Simulation summary

formula	case	method	remark	dissociation energy at 0 K [eV]
O⁻ formation from gas-phase RuOBr3⁻ by neutral loss of RuBr3	-	ωB97M-V//ωB97X-D3(BJ)	not checked against measurements; unsure, as CCSD(T) disagrees	6.58
Cl⁻ formation from gas-phase SbCl2⁻ by neutral loss of SbCl	-	ωB97M-V//ωB97X-D3(BJ)	not checked against measurements; a ground state's spin is unsure	1.52
I⁻ formation from gas-phase CHI2⁻ by neutral loss of CHI	-	ωB97M-V//ωB97X-D3(BJ)	not checked against measurements; a ground state's spin is unsure	1.38
the gas-phase dissociation AlHBr⁻ → AlBr⁻ + H	-	ωB97M-V//ωB97X-D3(BJ)	not checked against measurements	2.99
gas-phase dissociation Ir(acac)(cod)⁻ → Ir(acac)⁻ + cod	acac: acetylacetonato, cod: 1,5-cyclooctadiene	ωB97M-V//ωB97X-D3(BJ)	not checked against measurements; a ground state's spin is unsure	4.52
gas-phase dissociation SiMe(NC4H8)⁻ → Si(NC4H8)⁻ + CH3	ligand: pyrrolidino	ωB97M-V//ωB97X-D3(BJ)	not checked against measurements; a ground state's spin is unsure; more diffuse functions might bind the anion more; the ion is at best metastable	2.86
gas-phase dissociation C5F10O⁺ → i-C3F7 + CF3CO⁺	parent molecule: perfluoro(3-methyl-2-butanone)	ωB97M-V//ωB97X-D3(BJ)	not checked against measurements	0.69
gas-phase dissociation MoCpMe(CO)⁻ → MoMe(CO)⁻ + Cp	-	ωB97M-V//ωB97X-D3(BJ)	not checked against measurements; a ground state's spin is unsure	4.27